{"compound": "free-standing rock-salt (Fm-3m) ZnO(110) slab with 10 cation layers", "system": "2×2 cell, with 5 H2O taken up on each face per 51 Å² cell", "method": "PBEsol on r2SCAN+rVV10 geometries", "remark": "the same calculation in r2SCAN+rVV10 missed its lab check", "surface energy (mean of both faces, relative to the crystal and free H2O at 0 K) [J/m²]": -0.50, "energy change from the bare film (per H2O taken up, negative if favorable) [eV]": -1.353}
{"compound": "α-cristobalite SiO2 (101) with a trimethylsiloxy grafting density of 2.4 nm⁻² and a surface OH density of 2.4 nm⁻²", "system": "C atom (in C5H2F6O2; bonded to 3 F and C; one of 2 alike) of reacted hexafluoroacetylacetone (enol) (turned into C6H5F6O2 (with CH3 from the slab, on Si)), coverage 0.61 per nm²", "method": "PBEsol ΔSCF on r2SCAN+rVV10 geometries", "remark": "not checked against measurements; one of several forms of this termination; other products may be lower", "core-level C 1s binding-energy shift (relative to C bonded to 3 F and C in gaseous Hhfac, a mean over 2 such atoms) [eV]": -1.72}
{"compound": "Ru", "space_group": "P63/mmc", "system": "Mn-C pair (Mn on Ru's site and interstitial C), 96-site supercell, 4.50 Å apart, sharing 1 host neighbour, C beside 6 Ru", "method": "r2SCAN", "remark": "not checked against measurements; the functionals find different magnetic states", "binding energy (positive if they attract) [eV]": 0.029}
{"compound": "AlN", "space_group": "P63mc", "system": "(10-10) cleavage with C replacing Al atoms at the fracture plane, wurtzite structure, 1.62 C per nm² or 1 per 4 primitive cells of the plane, neutral cell, cut between atomic planes 1.79 Å apart, with Al and N outermost on both sides", "method": "PBEsol on rescaled r2SCAN geometries", "remark": "not checked against measurements; may depend on the slab's thickness", "change in the relaxed work of separation per C atom (its segregation energy from the crystal to the new surface, negative if it embrittles) [eV]": -3.65, "relative change in the relaxed work of separation (from the pure crystal's) [%]": -20.1, "relaxed work of separation (both faces together) [J/m²]": 3.75}